Q: What does DFT-PBE give for Ga4P3As (Cm) (+3% uniaxial strain along [010])?
A: The m_h* (harmonic average over directions) is 0.161 m₀, the E_strained − E_unstrained is 6.886 meV/atom and the uniaxial stress (tension positive) is 3.455 GPa.

Task: estimate the DFT-r2SCAN result for aluminum nitride.
Answer: calculated lowest direct bandgap 4.937 eV
Experimentally, it has a band gap of 6.2 eV (adamantine, 300 K).

Task: estimate the SevenNet-0 (machine-learned potential) result for Sr₂RuNbO₆ (strontium ruthenium niobium oxide) (P4/mmm) (ε_biax = -1.6% in the (110) plane).
Answer: E_strained − E_unstrained 5.486 meV/atom and mean in-plane stress (negative in compression) -4.274 GPa

Task: estimate the PET-OMAD-S (machine-learned potential) result for ordered Cs₀.₆Rb₀.₄Br₀.₄I₀.₆ (I4/mmm) (+2.4% strain applied along the [001] axis).
Answer: E_strained − E_unstrained 1.955 meV/atom and uniaxial stress (tension positive) 0.494 GPa

Q: What does SevenNet-0 (machine-learned potential) give for Mg₂Zn₅O₇ (magnesium zinc oxide) (Cm)?
A: The formation energy from the elements is -1.81 eV atom⁻¹.

Task: estimate the AM05 result for Pd₃Si₂ (palladium silicide) (P6̄m2).
Answer: formation energy from the elements -0.43 eV atom⁻¹

Task: estimate the DFT-PBE result for Ag3Sn (P-6m2) (at 5 GPa).
Answer: DOS near E_F (about ±0.2 eV) 0.257 states/eV per atom and mean carrier speed at the Fermi energy 12.42 10⁵ m/s

Task: estimate the DFT-PBE result for Sn2Si3 (R3m).
Answer: ρ_calc 4.089 g/cm³, mean NN distance 2.507 angstrom, unit cell dimension a 4.176 angstrom, unit-cell parameter c 51.91 angstrom and ⟨d_NN⟩ (Sn site, 4-fold coordination) 2.682 angstrom